DFT results

LAK run on FrAt [Pm3̄m], bromine incorporated on the astatine sublattice (Br_At), 1 of 16 replaced (remark: doubtful: it includes the strain energy of another functional's geometry) finished: substitution energy = -0.59 eV
PET-OMat-S (machine-learned potential) run on Fe₂Co₃Ni₃ [P1̄], platinum incorporated on the iron sublattice (Pt_Fe), 1 of 8 replaced finished: substitution energy = -0.36 eV